Calculated properties

Task: estimate the HSE06 result for an N dangling bond (backed by two Si) with added F near the interface of nitrided SiO2 on Si0.75Ge0.25(110) strained to Si (0.2 Å deep in Si₀.₇₅Ge₀.₂₅, measured from interface 2) (remark: one site in one model; shallow levels aren't counted; a lower structure may be missing).
Answer: stable charge across the gap of Si0.75Ge0.25 0.00 e